Task: estimate the PBEsol result for substitutional Nb on the W site at the 1/2⟨111⟩ screw dislocation in W in Im-3m (b = 1/2⟨111⟩, ξ ∥ ⟨111⟩, defect repeated periodically every 8.2 Å along the line).
Answer: distance from Nb to its nearest atom (in the bulk) 2.74 Å and Löwdin charge of Nb (in the bulk) 0.08 e

Q: What does PBEsol give for Nb solute substituting for Ir at the 60° dislocation with Burgers vector 1/2⟨110⟩ in Ir in Fm-3m (Burgers vector b = 1/2⟨110⟩, ξ = ⟨110⟩, glide on (111), linear defect density of 1 per 8.1 Å)?
A: The distance from Nb to its nearest atom (at the core) is 2.63 Å, the Löwdin charge of Nb (at the core) is 0.17 e, the distance of its best site from the core's centre is 4.2 Å and the excess Voronoi volume of its best site in the clean core is 8.2 %.